Computed values

With WC, we obtain for the (11-20) surface of CuYOS (R3m) (7.6 Å film) an ionization potential of 4.09 eV. With DFT (LDA), we obtain for the point defect v_W^{×} (next to 3 S and 3 Se) in W2SSeTe2 (#156) (24-atom cell) a M_tot per cell of 0.003 μB and a largest atomic spin magnetic moment of 0.001 μB. With rSCAN, we obtain for PbSi5Ge6 (#8) a calculated band gap of 0.18 eV. With PBE+D3(BJ), we obtain for Sb substituting for Se (site 5 of 5) in CuBi2LaSe5 (P3m1) (1 in 20) (remark: doubtful) a M_tot per cell of 0.241 μB and a largest atomic spin magnetic moment of 0.024 μB. With DFT (LDA), we obtain for a sheet of ScGe2SbS5 (P3m1) (1 layer) an electron band mass of 1.34 m_0. With HSE06@PBE, we obtain for the point defect Mo_W^{×} in WMoSTe3 (#156) (24-atom cell) a calculated widest band gap in the vicinity of the Fermi level of 0.878 eV and a calculated ε(lowest unoccupied) − ε(highest occupied) of 0.878 eV. Calculations on the TiCoSi (010) surface (#62) (7.3 Å film) with DFT (LDA) yield a WF of 4.49 eV. Calculations on a 2D sheet of rhombohedral MoS2 (4 layers) with DFT (r2SCAN) yield a calculated band gap of 0.98 eV. With PBE+D3(BJ), we obtain for a 2D sheet of SnPtS4 (#12) (2 layers) an ionization potential of 6.15 eV. Calculations on the point defect Al_i^{×} in Al2PSb (#156) (36-atom cell, from the pure elements) with DFT (r2SCAN) (remark: doubtful) yield a formation enthalpy of 2.74 eV. With DFT (PBEsol), we obtain for the TaWO4 (100) surface (#65) (14.0 Å film) an E_surf of 1.47 J/m^2. With DFT (PBE), we obtain for the TiTaSi4 (010) surface (#38) (7.1 Å film) a WF of 4.65 eV. Calculations on the point defect Ge_B in AlBSb2 (#160) (1 in 7) with SevenNet-0 (machine-learned potential) yield an energy of substitution of -0.93 eV. Calculations on RbKGeF6 (#156) with HSE06@PBE yield a calculated band gap of 8.11 eV. Calculations on the point defect La_Mg (site 1 of 3) in Mg3Zn5O8 (#156) (1 in 9) with vdW-DF-cx (remark: doubtful: it includes the strain energy of another functional's geometry) yield an energy of substitution of 0.14 eV. With DFT (PBE), we obtain for the point defect H_i^{×} in Li2TaNbO6 (#146) (40-atom cell) a max. displacement of host atoms of 0.282 Å.